Computed values

According to r2SCAN meta-GGA, K2SiP2 (Ibam, #72) has an average volume per atom of 27.2 Å³/atom.